Formula & System & Method & Result \\
\hline
second transition state of Si-O bond breaking during aqueous etching of SiO2 with HF (modeled by the Si(OH)3-OSiH3 cluster) & 6 further explicit waters, etchant at 1 mol/L, associative path; at this point: H transfer & ωB97M-V/SMD//B3LYP-D4 & WBI(Si–O_leaving) 0.41; IAO atomic charge at the Si centre 1.91 e; IAO charge on the leaving O -0.90 e \\
second transition state in the aqueous cleavage of the Si-O bond of SiF3-OB(OH)3⁻ (a cluster model of borosilicate glass) by water & 3 further explicit waters, in pure water, associative path; at this point: H transfer & ωB97M-V/SMD//B3LYP-D4 & WBI(Si–O_leaving) 0.75; IAO atomic charge at the Si centre 2.01 e; IAO charge on the leaving O -0.92 e \\
the first transition state in the aqueous cleavage of the Si-O bond of Si(OH)3-OSiH3 (a cluster model of SiO2) by HF with HCl & 3 further explicit waters, etchant at 1 mol/L, its parts already together, associative path; at this point: Si-F forms and H transfer & ωB97M-V/SMD//B3LYP-D4 & WBI(Si–O_leaving) 0.64; IAO atomic charge at the Si centre 1.91 e; IAO charge on the leaving O -1.03 e; bond order (Wiberg) of the nascent Si–F bond 0.26 \\
intermediate in the aqueous cleavage of the Si-O bond of Si(OH)3-OHf(OH)3 (a cluster model of a silicate of Hf) by water & 3 further explicit waters, in pure water, associative path; at this point: adduct & ωB97M-V/SMD//B3LYP-D4 & WBI(Si–O_leaving) 0.43; IAO atomic charge at the Si centre 1.87 e; IAO charge on the leaving O -0.83 e \\
the intermediate in the aqueous cleavage of the Si-O bond of Si(OH)3-OSi(OH)3 (a cluster model of SiO2) by F⁻ & 6 further explicit waters, etchant at 1 mol/L, associative path; at this point: adduct & ωB97M-V/SMD//B3LYP-D4 & WBI(Si–O_leaving) 0.65; IAO atomic charge at the Si centre 1.90 e; IAO charge on the leaving O -1.02 e; WBI of the newly formed Si–F bond 0.43 \\
third intermediate in the aqueous cleavage of the Si-O bond of Si(OSiH3)F2-OSiH3 (a cluster model of SiO2) by H2F3⁻ & 3 further explicit waters, etchant at 1 mol/L, associative path; at this point: adduct & ωB97M-V/SMD//B3LYP-D4 & WBI(Si–O_leaving) 0.38; IAO atomic charge at the Si centre 1.96 e; IAO charge on the leaving O -0.85 e \\
first transition state in the aqueous cleavage of the Si-O bond of SiF3-OSi(CH3)3 (a cluster model of a silylated oxide or low-k film) by HF with H3O⁺ & 3 further explicit waters, etchant at 1 mol/L, its parts already together, associative path; at this point: Si-F forms and H transfer & ωB97M-V/SMD//B3LYP-D4 & WBI(Si–O_leaving) 0.77; IAO atomic charge at the Si centre 2.07 e; IAO charge on the leaving O -1.00 e; bond order (Wiberg) of the nascent Si–F bond 0.20 \\
first intermediate in the aqueous cleavage of the Si-O bond of Si(OH)2-O in the ring Si(OH)2O(Si(OH)2O)3 (a cluster model of SiO2) by HF2⁻ & 3 further explicit waters, etchant at 1 mol/L, associative path; at this point: adduct & ωB97M-V/SMD//B3LYP-D4 & WBI(Si–O_leaving) 0.68; IAO atomic charge at the Si centre 1.93 e; IAO charge on the leaving O -1.02 e; WBI of the newly formed Si–F bond 0.48 \\
first transition state in the aqueous cleavage of the Si-O bond of Si(CH2NH2)(OH)2-OSiH3 (a cluster model of a low-k film or a silane's monolayer) by F⁻ & 3 further explicit waters, etchant at 1 mol/L, associative path; at this point: Si-F forms & ωB97M-V/SMD//B3LYP-D4 & WBI(Si–O_leaving) 0.62; IAO atomic charge at the Si centre 1.80 e; IAO charge on the leaving O -1.03 e; bond order (Wiberg) of the nascent Si–F bond 0.22 \\
second transition state in the aqueous cleavage of the Si-O bond of Si(OH)3-OAl(OH)3⁻ (a cluster model of a silicate of Al) by acid hydrolysis with H3O⁺ & 3 further explicit waters, etchant at 1 mol/L, associative path; at this point: 2 H transfers & ωB97M-V/SMD//B3LYP-D4 & WBI(Si–O_leaving) 0.36; IAO atomic charge at the Si centre 1.88 e; IAO charge on the leaving O -0.87 e \\
intermediate in the aqueous cleavage of the Si-O bond of Si(CH3)2F-OSiH3 (a cluster model of a low-k organosilicate) by OH⁻ & 3 further explicit waters, etchant at 1 mol/L, associative path; at this point: adduct & ωB97M-V/SMD//B3LYP-D4 & WBI(Si–O_leaving) 0.47; IAO atomic charge at the Si centre 1.69 e; IAO charge on the leaving O -1.03 e \\
first transition state in the aqueous cleavage of the Si-O bond of Si(OSi(OH)3)F2-OSi(OH)3 (a cluster model of SiO2) by HF with H3O⁺ & 3 further explicit waters, etchant at 1 mol/L, its parts already together, associative path; at this point: Si-F forms and H transfer & ωB97M-V/SMD//B3LYP-D4 & WBI(Si–O_leaving) 0.72; IAO atomic charge at the Si centre 2.04 e; IAO charge on the leaving O -1.01 e; bond order (Wiberg) of the nascent Si–F bond 0.20 \\
fourth transition state in the aqueous cleavage of the Si-O bond of SiF3-OSi(OH)3 (a cluster model of SiO2) by acid hydrolysis with H3O⁺ & 3 further explicit waters, etchant at 1 mol/L, associative path; at this point: Si-O breaks & ωB97M-V/SMD//B3LYP-D4 & WBI(Si–O_leaving) 0.13; IAO atomic charge at the Si centre 2.11 e; IAO charge on the leaving O -0.88 e \\
second transition state in the aqueous cleavage of the Si-O bond of Si(OH)3-OSiH3 (a cluster model of SiO2) by water (helped by H2PO4⁻) & 3 further explicit waters, etchant at 1 mol/L, associative path; at this point: H transfer & ωB97M-V/SMD//B3LYP-D4 & WBI(Si–O_leaving) 0.55; IAO atomic charge at the Si centre 1.86 e; IAO charge on the leaving O -1.02 e \\
second transition state in the aqueous cleavage of the Si-O bond of Si(OH)2F-OH by HF with H3O⁺ & 3 further explicit waters, etchant at 1 mol/L, its parts already together, associative path; at this point: H transfer & ωB97M-V/SMD//B3LYP-D4 & WBI(Si–O_leaving) 0.49; IAO atomic charge at the Si centre 1.99 e; IAO charge on the leaving O -0.78 e \\
first transition state in the aqueous cleavage of the Si-O bond of SiH3-OSiH3 (a cluster model of hydrogen silsesquioxane) by HF & 3 further explicit waters, etchant at 1 mol/L, associative path; at this point: Si-F forms and 2 H transfers & ωB97M-V/SMD//B3LYP-D4 & WBI(Si–O_leaving) 0.51; IAO atomic charge at the Si centre 1.02 e; IAO charge on the leaving O -1.03 e; bond order (Wiberg) of the nascent Si–F bond 0.34 \\
third intermediate in the aqueous cleavage of the Si-O bond of Si(OH)2-O in the ring Si(OH)2O(Si(OH)2O)3 (a cluster model of SiO2) by HF with H3O⁺ & 3 further explicit waters, etchant at 1 mol/L, its parts already together, associative path; at this point: adduct & ωB97M-V/SMD//B3LYP-D4 & WBI(Si–O_leaving) 0.34; IAO atomic charge at the Si centre 1.94 e; IAO charge on the leaving O -0.85 e; WBI of the newly formed Si–F bond 0.51 \\
second transition state in the aqueous cleavage of the Si-O bond of Si(CH3)3-OSi(OH)3 (a cluster model of a silylated oxide or low-k film) by HF2⁻ & 3 further explicit waters, etchant at 1 mol/L, associative path; at this point: Si-O breaks and H transfer & ωB97M-V/SMD//B3LYP-D4 & WBI(Si–O_leaving) 0.29; IAO atomic charge at the Si centre 1.56 e; IAO charge on the leaving O -0.96 e \\
first transition state in the aqueous cleavage of the Si-O bond of Si(CH3)3-OSiH3 (a cluster model of a low-k organosilicate) by NH2OH (by its O) & 3 further explicit waters, etchant at 1 mol/L, associative path; at this point: Si-O forms & ωB97M-V/SMD//B3LYP-D4 & WBI(Si–O_leaving) 0.55; IAO atomic charge at the Si centre 1.51 e; IAO charge on the leaving O -0.99 e; bond order (Wiberg) of the nascent Si–O bond 0.18 \\
first transition state in the aqueous cleavage of the Si-O bond of Si(OSiH3)(OH)2-OSiH3 (a cluster model of SiO2) by water (helped by ethylenediamine) & 3 further explicit waters, etchant at 1 mol/L, associative path; at this point: Si-O forms and 2 H transfers & ωB97M-V/SMD//B3LYP-D4 & WBI(Si–O_leaving) 0.58; IAO atomic charge at the Si centre 1.85 e; IAO charge on the leaving O -1.04 e; bond order (Wiberg) of the nascent Si–O bond 0.41 \\
the first intermediate in the aqueous cleavage of the Si-O bond of Si(OH)2F-OSi(OH)3 (a cluster model of SiO2) by water (helped by NH3) & 3 further explicit waters, etchant at 1 mol/L, associative path; at this point: adduct & ωB97M-V/SMD//B3LYP-D4 & WBI(Si–O_leaving) 0.69; IAO atomic charge at the Si centre 1.92 e; IAO charge on the leaving O -1.03 e \\
the first transition state in the aqueous cleavage of the Si-O bond of SiF3-OSi(NH2)3 (a cluster model of silicon oxynitride) by HF with H3O⁺ & 3 further explicit waters, etchant at 1 mol/L, its parts already together, associative path; at this point: Si-F forms and H transfer & ωB97M-V/SMD//B3LYP-D4 & WBI(Si–O_leaving) 0.77; IAO atomic charge at the Si centre 2.11 e; IAO charge on the leaving O -1.01 e; bond order (Wiberg) of the nascent Si–F bond 0.11 \\
third transition state in the aqueous cleavage of the Si-O bond of Si(OH)2F-OSi(OH)3 (a cluster model of SiO2) by HF with H3O⁺ & 3 further explicit waters, etchant at 1 mol/L, its parts already together, associative path; at this point: Si-O breaks & ωB97M-V/SMD//B3LYP-D4 & WBI(Si–O_leaving) 0.10; IAO atomic charge at the Si centre 2.06 e; IAO charge on the leaving O -0.89 e \\
third intermediate in the aqueous cleavage of the Si-O bond of Si(OSiH3)(OH)2-OSiH3 (a cluster model of SiO2) by HF with H3O⁺ & 3 further explicit waters, etchant at 1 mol/L, its parts already together, associative path; at this point: adduct & ωB97M-V/SMD//B3LYP-D4 & WBI(Si–O_leaving) 0.37; IAO atomic charge at the Si centre 1.93 e; IAO charge on the leaving O -0.83 e; WBI of the newly formed Si–F bond 0.53 \\